{"formula": "cubic ZrAuGa", "sg": "F4̄3m", "case": "(110) facet, t_film = 8.8 Å", "xc": "r2SCAN+SOC", "E_vac − EF [eV]": 3.95}
{"formula": "tetragonal LaHf₂Ir₂", "sg": "I4/mmm", "case": "(100) facet, t_film = 6.7 Å", "xc": "hybrid DFT (HSE06)", "E_vac − EF [eV]": 3.67}
{"formula": "V4Ru4Ir5", "sg": "I4/m", "case": "(101) surface, 10.5 Å film", "xc": "r2SCAN+SOC", "E_vac − EF [eV]": 4.60}
{"formula": "tetragonal V₃Cr₂Ru", "sg": "P4/mmm", "case": "(110) facet, t_film = 8.2 Å", "xc": "hybrid DFT (HSE06)", "E_vac − EF [eV]": 4.79}
{"formula": "orthorhombic Ta₂Ge", "sg": "Pnma", "case": "(100) facet, t_film = 6.8 Å", "xc": "DFT (PBEsol)", "E_vac − EF [eV]": 3.68}
{"formula": "TiRu₂Si", "case": "(110)-cut slab, thickness ≈ 15 Å, Pb substituted for the outermost Si", "xc": "WC", "E_vac − EF [eV]": 3.94}
{"formula": "TiV₂", "case": "(110)-cut slab, approximately 9 Å thick", "xc": "DFT (PBEsol)", "E_vac − EF [eV]": 4.69}
{"formula": "WRh", "case": "(110)-cut slab, approximately 8 Å thick, {100} in cubic notation, with nickel replacing the outermost rhodium", "xc": "DFT (PBEsol)", "E_vac − EF [eV]": 4.41}
{"formula": "monoclinic YAu₈Al₂", "sg": "C2/m", "case": "(110) facet, t_film = 12.1 Å", "xc": "DFT (PBEsol)", "E_vac − EF [eV]": 4.93}
{"formula": "orthorhombic Pd₆Au₅In", "sg": "Immm", "case": "(001) facet, t_film = 18.7 Å", "xc": "DFT (r2SCAN)", "E_vac − EF [eV]": 5.16}
{"formula": "YTiNbIr2", "sg": "I-4m2", "case": "(100) surface, 6.5 Å film", "xc": "DFT-LDA", "E_vac − EF [eV]": 4.33}
{"formula": "tetragonal IrPdGe", "sg": "P4/nmm", "case": "(100) facet, t_film = 3.8 Å", "xc": "DFT (PBEsol)", "E_vac − EF [eV]": 5.07}
{"formula": "tetragonal W₃RuIr₂", "sg": "P4/mmm", "case": "(101) facet, t_film = 10.7 Å", "xc": "hybrid DFT (HSE06)", "E_vac − EF [eV]": 4.57}
{"formula": "Y2SbTe", "sg": "P4/mmm", "case": "(110) surface, 9.2 Å film", "xc": "r2SCAN+SOC", "remark": "doubtful", "E_vac − EF [eV]": 3.15}
{"formula": "tetragonal LaTaGe", "sg": "P4/nmm", "case": "(100) facet, t_film = 10.1 Å", "xc": "optB88-vdW", "E_vac − EF [eV]": 2.87}
{"formula": "tetragonal Ir₅Rh₄", "sg": "I4/mmm", "case": "(001) facet, t_film = 7.6 Å", "xc": "vdW-DF", "E_vac − EF [eV]": 5.18}
{"formula": "trigonal Hf₂ZrTiN₄", "sg": "P3m1", "case": "(112̄0) facet, t_film = 6.2 Å", "xc": "DFT (PBEsol)", "E_vac − EF [eV]": 3.83}
{"formula": "La3Cu", "sg": "Imm2", "case": "(100) surface, 9.0 Å film", "xc": "hybrid DFT (HSE06)", "E_vac − EF [eV]": 2.87}
{"formula": "tetragonal YSc₂Al", "sg": "P4mm", "case": "(110) facet, t_film = 9.4 Å", "xc": "HSEsol", "E_vac − EF [eV]": 3.13}
{"formula": "hcp Sn", "sg": "P63/mmc", "case": "(0001) surface, 10.7 Å film", "xc": "DFT (PBEsol)", "E_vac − EF [eV]": 4.22, "expt.": "Sn (I41/amd): work function = 4.35 eV"}
{"formula": "tetragonal NbV₅W₄", "sg": "P4/mmm", "case": "(110) facet, t_film = 8.6 Å", "xc": "hybrid DFT (HSE06)", "E_vac − EF [eV]": 4.86}
{"formula": "trigonal RhPt₂Ga₂", "sg": "P3̄m1", "case": "(0001) facet, t_film = 10.4 Å", "xc": "mTASK", "remark": "doubtful", "E_vac − EF [eV]": 4.48}
{"formula": "monoclinic Ni₂Zr₃Ge₄", "sg": "C2/m", "case": "(010) facet, t_film = 8.0 Å", "xc": "r2SCAN+rVV10", "E_vac − EF [eV]": 4.35}
{"formula": "tetragonal Ir₃RhIn₄", "sg": "I4/mmm", "case": "(100) facet, t_film = 4.6 Å", "xc": "DFT (r2SCAN)", "E_vac − EF [eV]": 4.67}
{"formula": "La₂SnSe", "case": "(010)-cut slab, roughly 12 angstroms thick, using the ordered phase's crystallographic axes, outermost lanthanum atoms replaced by yttrium", "xc": "MGGAC", "E_vac − EF [eV]": 3.01}
{"formula": "orthorhombic Hf₃CoGe₂", "sg": "Pnma", "case": "(100) facet, t_film = 5.3 Å", "xc": "DFT (PBEsol)", "E_vac − EF [eV]": 4.21}
{"formula": "orthorhombic Ba₃Al₄", "sg": "Immm", "case": "(010) facet, t_film = 12.7 Å", "xc": "DFT (PBEsol)", "E_vac − EF [eV]": 2.65}
{"formula": "monoclinic Ti₆CN₂O₃", "sg": "C2/m", "case": "(100) facet, t_film = 19.1 Å", "xc": "HSE12", "E_vac − EF [eV]": 2.00}
{"formula": "tetragonal Ir₃Rh₅", "sg": "P4/mmm", "case": "(110) facet, t_film = 3.8 Å", "xc": "optB88-vdW", "E_vac − EF [eV]": 5.69}
{"formula": "monoclinic Sc₄TiO₄Se₄", "sg": "C2/m", "case": "(100) facet, t_film = 6.6 Å", "xc": "vdW-DF-C09", "E_vac − EF [eV]": 3.70}
{"formula": "ZrTiS₄", "case": "substitutional Nb impurity at the Zr site (Nb_Zr) in a sheet, sublattice concentration 1/6", "xc": "DFT (r2SCAN)", "remark": "doubtful", "E_vac − EF [eV]": 5.58}
{"formula": "tetragonal Ni₄AgAl₅", "sg": "P4/mmm", "case": "(110) facet, t_film = 6.1 Å", "xc": "DFT (r2SCAN)", "E_vac − EF [eV]": 4.76}